Calculated properties

Within HSE06, Sr2TiMoO6 (Fm-3m, No. 225) (keeping the Sr2MnMoO6 lattice) is found to have a computed bandgap energy of 0.00 eV. Within PBE, scheelite-type NaO4I (I41/a, No. 88) ((001) in-plane biaxial strain of +3%, no out-of-plane cell relaxation) is found to have a computed bandgap energy of 1.93 eV. ordered Hf0.5Zr0.5GeO4 (Amm2, No. 38) (keeping the HfZrTi2O8 lattice) was studied in PBEsol, where its computed bandgap energy equals 0.81 eV. Within HSE06@PBE, ordered GeS0.5Se0.25Te0.25 (Pm, No. 6) is found to have a computed bandgap energy of 1.10 eV.